Computed values

At the r²SCAN+rVV10 level, orthorhombic GaNH2F2 (Imm2) shows a density of 3.52 g/cm³, an energy above competing phases of 57 meV/atom and a cohesive energy of 3.95 eV/atom.

At the PBE level, Zr5Ga3 (I4/mcm) shows a density of 6.79 g/cm³, an energy above competing phases of 49 meV/atom, a cohesive energy of 5.33 eV/atom and a states at Fermi level of 1.45 per eV per atom.

According to r2SCAN, tetragonal Ir3Zr5N (P4/mmm) has a density of 11.24 g/cm³, an energy above competing phases of 120 meV/atom, a cohesive energy of 7.10 eV/atom and a states at Fermi level of 0.56 per eV per atom.

According to r²SCAN+D4, Si3OCl4 (P21/m) has a density of 1.91 g/cm³ and an energy above competing phases of 146 meV/atom.

At the r²SCAN+rVV10 level, hexagonal PbNaP (P6_3mc) shows a density of 5.45 g/cm³, an energy above competing phases of 27 meV/atom and a cohesive energy of 2.91 eV/atom.

At the r²SCAN+rVV10 level, RaB2S4 (P4/n) shows a density of 4.17 g/cm³, an energy above competing phases of 42 meV/atom and a cohesive energy of 4.90 eV/atom.

According to r2SCAN, hexagonal HgAgTh (P6_3/mmc) has a density of 12.55 g/cm³, an energy above competing phases of -13 meV/atom, a cohesive energy of 3.38 eV/atom and a states at Fermi level of 0.74 per eV per atom.

At the r²SCAN+rVV10 level, K2LiScH6 (Fm-3m) shows a density of 1.65 g/cm³, an energy above competing phases of 63 meV/atom and a cohesive energy of 2.58 eV/atom.